First-principles data

HfRh6Ga (space group P4/mmm)
functional: PET-OMat-S (machine-learned potential)
B0: 207 GPa

ordered Cd0.8Zn0.2Se (space group I-4m2, tetragonal)
functional: LC-ωPBE
B0: 64 GPa

Ta3WAs4 (space group C2)
functional: PET-OMAD-S (machine-learned potential)
B0: 188 GPa

Cu5Al (space group Cmmm)
functional: DFT (PBEsol)
B0: 157 GPa

F4In2Sr (space group I4/mmm, tetragonal)
functional: vdW-DF2
B0: 18 GPa

Zr2TiCo6Ge3 (space group Immm)
functional: DFT (PBEsol)
B0: 194 GPa

AuGaMg2Pt (space group C2/c, monoclinic)
functional: DFT (PBEsol)
B0: 100 GPa

AgCa2 (space group I4/mmm, tetragonal)
functional: DFT (PBEsol)
B0: 29 GPa